{"formula": "underdense amorphous InGaZnO4 of density 4.75 g/cm³", "case": "O atom (bonded to 1 Ga and 2 Zn; 3.29 Å from the defect) at an O vacancy holding one H (charge +1; as H on metal; the missing O was bonded to 1 In and 3 Zn; nearest metals Zn at 1.9 Å, In at 1.9 Å, Zn at 2.0 Å, Zn at 3.1 Å and Zn at 3.2 Å)", "xc": "DFT-r2SCAN", "remark": "such values missed their lab check; a learned potential made the glass", "¹⁷O NMR quadrupolar coupling parameter C_Q [MHz]": 4.75, "η (EFG)": 0.55}
{"formula": "the gas-phase dissociation SiCl(NHMe)⁻ → SiCl⁻ + NHMe", "xc": "ωB97M-V//ωB97X-D3(BJ)", "remark": "not checked against measurements", "ΔE of dissociation at 0 K [eV]": 3.30}
{"formula": "hydrogenated a-SiCN containing 39 atom % H (Si36N22C28H54 supercell)", "case": "reaction Si-C + HBr → Si-Br + H-C of one molecule with one Si-C bond, one bond chosen for a low TS, 1.92 Å long, coordination 2 N + 2 C at the attacked Si and 1 H + 3 Si at the leaving C, angles to the bond at that C 93°, 102°, 146°", "xc": "r²SCAN on r²SCAN+rVV10 geometries", "remark": "the same calculation in r2SCAN+rVV10 missed its lab check on reaction energies; the glass is a bond-switching model", "ΔE_rxn (vs. free molecule + empty glass, negative = favourable) [eV]": -0.69}
{"formula": "transition state of the gas-phase reaction Hf(CH3)2Cp2 + SiF(OH)(OSiH3)2 → Hf(OSiF(OSiH3)2)(CH3)2Cp + CpH", "case": "singlet path; second reactant: a molecular model of a silanol beside a fluoride; surface modeled: silica", "xc": "ωB97X-D3(BJ)", "length of the forming H–C bond [angstrom]": 1.40, "Mayer bond order (MBO) of the H–C bond being formed": 0.49}
{"formula": "clean (110) surface of tungsten", "case": "MoCl5 adsorbed on a full inhibitor layer of HCOOH (bound by HCOOH → CHO2* + ½ H2; 7.4 per nm²), supercell area 1.48 nm², p_gas = 10 Pa", "xc": "transition-state theory on rev-vdW-DF2//r²SCAN+rVV10", "remark": "not checked against measurements; with estimated vibrations", "log₁₀ of the equilibrium fractional surface coverage of the undissociated molecule at 400 °C, reactions excluded": -2.1}
{"formula": "amorphous In-Ga-O with In:Ga = 1:2", "case": "Ga atom (neighbours O at 1.81, 1.83 and 1.88 Å; H at 1.66 Å; nearest metal Ga at 3.04 Å; 1.66 Å from the defect) at an O vacancy holding one H (charge +1; as H on metal; the missing O was bonded to 2 In and 1 Ga; nearest metals Ga at 1.9 Å, In at 2.2 Å, In at 2.4 Å, Ga at 3.0 Å and Ga at 3.4 Å)", "xc": "DFT-r2SCAN", "remark": "not checked against measurements; a learned potential made the glass; without the cell's charged background, about 0.2 eV higher per unit of positive charge; with the core hole its sign may differ", "initial-state Ga 1s binding energy relative to the average for gallium in the defect-free film [eV]": 0.58, "Ga 1s binding energy shift without final-state effects, relative to the same atom in the absence of the defect [eV]": 0.65}
{"formula": "3C-carborundum", "sg": "No. 216", "case": "F_i", "xc": "DFT-r2SCAN", "Bader charge of the F atom in charge state +1 [e]": -0.82, "Bader charge of the F atom in charge state -1 [e]": -1.00}
{"formula": "C in place of N at the 180° domain wall on (11-20) in wurtzite AlN", "case": "the armchair inversion boundary, charge -1, one defect per 107 Å² of wall, wall moving held flat", "xc": "r²SCAN+rVV10", "remark": "not checked against measurements; uncorrected for its images' field, which can attract the wall", "activation energy for the domain wall to step through the defect (easier direction) [eV]": 1.884, "activation energy of the single wall step that crosses the defect, taken in the harder direction [eV]": 1.884, "Ea for domain-wall motion past the defect (overall, easy direction) [eV]": 2.091, "overall activation energy for the domain wall to cross the defect, harder direction [eV]": 2.091}
{"formula": "C dangling bond (backed by three Si) near the interface of nitrided SiO2 on 4H-SiC(11-20)", "case": "Δz = 0.8 Å into 4H-SiC from interface 2", "xc": "DFT-HSE06", "remark": "one site in one model; one charge is only metastable; this method failed its lab check", "(+1/0) charge transition level above the VBM of 4H-SiC [eV]": -0.36, "(+1/0) level below EC of 4H-SiC [eV]": 3.50, "thermodynamic transition level ε(+1/0) relative to the valence band maximum of amorphous SiO2 [eV]": 2.23, "(+1/0) charge transition level below the CBM of amorphous SiO2 [eV]": 5.24}
{"formula": "the gas-phase dissociative electron attachment e⁻ + OsO2F2 → OsO2F + F⁻", "xc": "PBE0-D3(BJ)//ωB97X-D3(BJ)", "remark": "not checked against measurements", "0 K thermochemical threshold energy [eV]": 0.13}
{"formula": "aqueous-phase deprotonation reaction [Pt(NH3)(H2O)3]²⁺ → [Pt(NH3)(OH)(H2O)2]⁺ + H⁺", "xc": "ωB97M-V/SMD//B3LYP-D4 with 12 explicit outer waters", "remark": "this method missed its lab check; the method's mean absolute error on like measurements is 1.6 log units", "acid dissociation exponent at 25 °C": 3.2, "standard Gibbs free energy of reaction at 25 °C [kJ mol⁻¹]": 18.2}
{"formula": "Na2Li5Sn4", "sg": "No. 166", "case": "after r2SCAN structural relaxation", "xc": "DFT-HSE06", "ballistic conductance per unit area across the (0001) plane [×10¹⁵ S/m²]": 0.0470, "ballistic conductance per unit area across the (10-10) plane [×10¹⁵ S/m²]": 0.256, "ballistic conductance per unit area across the (11-20) plane [×10¹⁵ S/m²]": 0.257, "ballistic conductance per unit area across the (10-11) plane [×10¹⁵ S/m²]": 0.256}
{"formula": "perovskite phase of KTaO3", "case": "(001) film at +2% biaxial strain, space group Amm2, pseudocubic axes a ≤ b, single domain at 0 K and fixed strain", "xc": "r²SCAN+rVV10 with PBEsol's Born charges and ε∞", "remark": "this method missed its lab check; the cell is polar, so this may be a frozen ferroelectric's response; the soft mode is very sensitive to the pseudopotentials", "secant permittivity along the film normal between ±1 MV/cm": 49.1, "out-of-plane induced polarization at 1 MV/cm [μC/cm²]": 4.26, "dielectric energy storage density under a field of 1 MV/cm perpendicular to the film [J/cm³]": 2.11}
{"formula": "AlCl3 adsorbed on fluorinated anatase TiO2(001), with 4.7 terminal F per nm²", "case": "not dissociated, surface concentration 0.78E14 cm-2", "xc": "r²SCAN+rVV10", "remark": "the real surface's reconstruction is left out", "Q_Bader(adsorbate), net [e]": 0.35, "adsorbate-induced shift of the vacuum level [eV]": 0.06}
{"formula": "gas-phase abstraction reaction of SiHCl3 with CF3 to give SiCl3 and CHF3", "xc": "PBE0-D3(BJ)//ωB97X-D3(BJ)", "ΔrH(298 K) [kJ mol⁻¹]": -60.2}
{"formula": "one HCl molecule on free-standing pristine hexagonal bilayer SiO2", "case": "at the transition state for passing through", "xc": "r²SCAN+rVV10", "Cl-H bond length in the molecule [Å]": 1.279, "pore widening, taken as the average in-plane shift of the nearest atoms away from the guest [angstrom]": 0.08, "maximum displacement of the membrane atoms [angstrom]": 0.15, "sheet distortion energy ΔE_dist [eV]": 0.33, "net spin magnetic moment μs [Bohr magnetons]": 0.00}